monoclinic Ho2 S2 Se1 in C2/c, monoclinic, chlorine at the sulfur position (Cl_S) by a hydrogen-like model (on r2SCAN+rVV10's band mass) (remark: a hydrogen-like estimate; 4f levels left out) => HSE06 chlorine donor ionization energy 0.05 eV, deepest defect transition level measured from the nearer of the VBM and CBM (HSE06) 0.05 eV